Computed values

r2SCAN meta-GGA run on Co6Sn2B (space group Fm-3m, no. 225) finished: calculated density = 9.38 g/cc, energy relative to competing phases = 153 meV/atom, cohesive energy of the solid = 4.47 eV/atom, DOS(EF) = 0.61 per eV per atom
HSE06 hybrid DFT run on Pb4Ho3LuO14 (space group R-3m, no. 166) (remark: 4f levels left out) finished: theoretical Eg (direct) = 2.24 eV, theoretical electronic band gap Eg with SOC included = 2.21 eV